First-principles data

Crystal & Symmetry & System & Functional & Remark & Result \\
\hline
Zn5MgS3Se3 & P3m1 & (0001) in-plane biaxial strain of -1.2% & DFT (r2SCAN) & - & E_strain 2.687 meV per atom; average in-plane stress (tensile positive) -1.683 GPa \\
rocksalt BaO & Fm-3m & under uniaxial strain of +2.4% in the [001] direction & DFT (r2SCAN) & - & E_strain 3.679 meV per atom; σ_uniaxial (tensile > 0) 2.213 GPa \\
Al3PSb2 & P3m1 & under uniaxial strain of +1.6% in the [0001] direction & DFT (r2SCAN) & - & E_strain 2.466 meV per atom; σ_uniaxial (tensile > 0) 1.870 GPa \\
RaSr2Se3 & P-3m1 & -1% biaxial strain in the (11-20) plane & vdW-DF2 & - & E_strain 1.765 meV per atom; average in-plane stress (tensile positive) -0.757 GPa \\
low-pressure Mg3BN3 & - & uniaxially strained by +3% along [1-100], zero transverse strain & PET-OMat-S (machine-learned potential) & - & E_strain 5.090 meV per atom; σ_uniaxial (tensile > 0) 4.274 GPa \\
MgHgS2 (magnesium mercury sulfide) & R-3m & +1% biaxial strain in (0001), no Poisson relaxation & DFT (PBEsol) & - & E_strain 1.174 meV per atom; average in-plane stress (tensile positive) 0.772 GPa \\
Zn2Be3SeTe4 & R3m & under uniaxial strain of -1.5% in the [11-20] direction & PET-MAD-S 1.6 (machine-learned potential) & - & E_strain 1.409 meV per atom; σ_uniaxial (tensile > 0) -1.293 GPa \\
Mg3ZnO4 (magnesium zinc oxide) & Cmmm & (001) in-plane biaxial strain of -2% & rigid-ion Morse (force field) & - & E_strain 8.552 meV per atom; average in-plane stress (tensile positive) -7.479 GPa \\
Nb2V3Al & R-3m & +2.4% biaxial strain in the (11-20) plane & PET-OMAD-S (machine-learned potential) & - & E_strain 10.68 meV per atom; average in-plane stress (tensile positive) 4.761 GPa \\
Ga4In2PAs5 & Pmm2 & under uniaxial strain of -3.6% in the [001] direction & GFN1-xTB (tight binding) & - & E_strain 4.673 meV per atom; σ_uniaxial (tensile > 0) -1.656 GPa \\
K3P & P63/mmc & +3.6% biaxial strain in the (0001) plane & PET-OMat-S (machine-learned potential) & - & E_strain 9.137 meV per atom; average in-plane stress (tensile positive) 1.033 GPa \\
HfZr2TiO8 (hafnium zirconium titanium oxide) & P-42m & (100) in-plane biaxial strain of -0.5% & DFT (PBEsol) & - & E_strain 0.741 meV per atom; average in-plane stress (tensile positive) -2.234 GPa \\
SiC & Imm2 & (100) in-plane biaxial strain of -1.6% & DFT (r2SCAN) & - & E_strain 9.987 meV per atom; average in-plane stress (tensile positive) -9.375 GPa \\
Ga2AlN2P & Imm2 & +2.4% biaxial strain in the (001) plane, other dimensions held & DFT (r2SCAN) & - & E_strain 15.16 meV per atom; average in-plane stress (tensile positive) 7.112 GPa \\
LiNbO2 (lithium niobium oxide) & P6_3/mmc & uniaxially strained by -3% along [11-20], zero transverse strain & DFT (PBEsol) & - & E_strain 12.56 meV per atom; σ_uniaxial (tensile > 0) -14.72 GPa \\
2H-Ag & - & (11-20) in-plane biaxial strain of -1% & GFN1-xTB (tight binding) & - & E_strain 1.651 meV per atom; average in-plane stress (tensile positive) -1.288 GPa \\
Sc2Sr3O5S & P4/mmm & (001) in-plane biaxial strain of +0.75% & DFT (PBEsol) & - & E_strain 1.301 meV per atom; average in-plane stress (tensile positive) 1.738 GPa \\
InMoO4F & C2/m & -1.5% uniaxial strain along [001] & r²SCAN+rVV10 & doubtful: it relaxed to a cell whose proportions differ from the given one's by over 8% & E_strain 0.117 meV per atom; σ_uniaxial (tensile > 0) -0.148 GPa \\
WMo2Se2Te4 & P-6m2 & -4.5% biaxial strain in the (0001) plane & r²SCAN+rVV10 & - & E_strain 60.60 meV per atom; average in-plane stress (tensile positive) -9.466 GPa \\
Mg2SSe & R-3m & -3% biaxial strain in the (0001) plane & DFT-LDA & - & E_strain 16.93 meV per atom; average in-plane stress (tensile positive) -5.141 GPa \\
tetragonal WCaO4 & - & uniaxially strained by +3% along [001], zero transverse strain & DFT (PBEsol) & - & E_strain 4.293 meV per atom; σ_uniaxial (tensile > 0) 3.437 GPa \\
YBaSe2F & P4/mmm & (001) in-plane biaxial strain of -1% & BEEF-vdW & - & E_strain 2.584 meV per atom; average in-plane stress (tensile positive) -1.429 GPa \\
MgCdZn2S4 & I-42m & -1.5% uniaxial strain along [110] & DFT (PBEsol) & - & E_strain 1.089 meV per atom; σ_uniaxial (tensile > 0) -1.096 GPa \\
Ga3AlN4 (gallium aluminum nitride) & P-43m & +2.4% biaxial strain in (001), no Poisson relaxation & MS-B86bl & - & E_strain 14.00 meV per atom; average in-plane stress (tensile positive) 9.105 GPa \\